{"compound": "HfTi2NbN4", "space_group": "C2/m", "system": "(010) surface, 4.6 Å film", "method": "DFT (PBEsol)", "avg. NN distance r_NN [Å]": 2.076, "extent of the slab's atomic coordinates along the surface normal [Å]": 2.997, "closest atom–atom distance [Å]": 1.994}
{"compound": "rhombohedral Sb2Se3", "experiment": "Sb2Se3 (orthorhombic, Pnma): band gap = 1.2 eV (0 K, approximate)", "method": "r2SCAN+D4", "calculated E_gap [eV]": 0.15}
{"compound": "phi-AgIn2", "system": "(1 0 1) surface, 11.1 Å film", "method": "r2SCAN meta-GGA", "surface energy [J m-2]": 0.53}
{"compound": "Ru11Rh", "space_group": "Amm2", "system": "neutral hydrogen interstitial defect, 36-atom cell, Ru-rich", "method": "AM05", "remark": "doubtful: it includes the strain energy of another functional's geometry", "defect formation enthalpy ΔH_f [eV]": 0.00}
{"compound": "W5S6Se4", "space_group": "Cm", "system": "sheet, 1 layer", "method": "r2SCAN meta-GGA", "E_vac − E_CBM [eV]": 3.65}
{"compound": "CoNi2Si6", "space_group": "P-3m1", "system": "(10-10) surface, 13.1 Å film", "method": "DFT-LDA", "N(E) within ~0.2 eV of E_F [states/eV per atom]": 0.280}
{"compound": "Hg2SeTe", "space_group": "R3m", "system": "substitutional gallium on the mercury site (next to 3 Se and 1 Te), 1 in 14", "method": "PET-OMAD-S+D3(BJ) (machine-learned potential)", "substitution energy [eV]": -0.56}
{"compound": "rutile OsO2", "system": "substitutional nitrogen on the oxygen site, 1 in 16", "method": "MACE-MPA-0 (machine-learned potential)", "remark": "doubtful: it relaxed to a cell whose proportions differ from the given one's by over 8%", "substitution energy [eV]": 2.54}
{"compound": "wurtzite AlN", "space_group": "P6_3mc", "system": "(11-20) surface, 6.3 Å film", "experiment": "AlN (wurtzite, P63mc): electron affinity = 1.9 eV (298 K)", "method": "DFT (PBEsol)", "E_vac − E_CBM [eV]": 3.18}
{"compound": "Al3Sn", "space_group": "I4/mmm", "system": "(1 0 0) surface, 4.3 Å film", "method": "PET-OMAD-S (machine-learned potential)", "surface energy [J m-2]": 0.66}
{"compound": "MgCd3S2Se2", "space_group": "Cm", "method": "PET-OMat-S (machine-learned potential)", "ΔE_f [eV per atom]": -0.80}
{"compound": "PtCuSn2", "space_group": "P-3m1", "system": "(10-10) surface, 14.2 Å film", "method": "DFT (PBEsol)", "calculated E_gap [eV]": 0.00}
{"compound": "LiI", "system": "(110) film, about 11 Å thick", "method": "DFT (PBE)", "ionisation energy [eV]": 5.78}
{"compound": "WMoAl10", "space_group": "P312", "method": "DFT (PBE)", "N(E) within ~0.4 eV of E_F [states/eV per atom]": 0.195}
{"compound": "InGaPAs", "space_group": "R3m", "method": "PET-OMat-S+D3(BJ) (machine-learned potential)", "ΔE_f [eV per atom]": -0.24}
{"compound": "TiNbAl6", "space_group": "C2/m", "method": "DFT-LDA", "N(E) within ~0.4 eV of E_F [states/eV per atom]": 0.327}
{"compound": "CaMg2S3O12", "space_group": "P63/m", "method": "r2SCAN meta-GGA", "ΔE_f [eV per atom]": -2.26}
{"compound": "Mg3Al2O6", "space_group": "R3m", "system": "Ag substituting for Mg (site 2 of 3), 1 in 12", "method": "MACE-MPA-0 (machine-learned potential)", "substitution energy [eV]": 4.33}
{"compound": "In3Al2N5", "space_group": "R3m", "system": "substitutional lead on the indium site (site 2 of 3), 1 in 12", "method": "DFT (PBE)", "remark": "doubtful: the moment doesn't fit the electron count, so bands are partly filled on this k-mesh", "calculated gap between the highest occupied and lowest unoccupied levels [eV]": 0.000}
{"compound": "Ga4Se3S", "space_group": "P3m1", "system": "neutral gallium vacancy (site 4 of 4), 32-atom cell", "method": "r2SCAN+D3(BJ)", "average outward displacement of the defect's nearest neighbors [Å]": -0.446, "largest displacement of a host atom [Å]": 0.902}
{"compound": "cubic Li3Sb", "system": "neutral lithium vacancy (next to 4 Li and 4 Sb), 32-atom cell", "method": "DFT-LDA", "calculated gap between the highest occupied and lowest unoccupied levels [eV]": 0.000}
{"compound": "HfTiIr2Si4", "space_group": "Pm", "system": "Co substituting for Ir (site 1 of 2), 1 in 8", "method": "r2SCAN meta-GGA", "N(E) within ~0.4 eV of E_F [states/eV per atom]": 0.488}
{"compound": "Sn4As3", "space_group": "R-3m", "system": "neutral tin vacancy (3-fold site), 28-atom cell", "method": "r2SCAN+rVV10", "N(E) within ~0.4 eV of E_F [states/eV per atom]": 0.342}
{"compound": "karrooite (MgTi2O5)", "space_group": "Cmcm", "system": "(001) surface, 10.0 Å film", "method": "DFT (PBE)", "remark": "doubtful: it includes the strain energy of another functional's geometry", "surface energy [J m-2]": 1.04}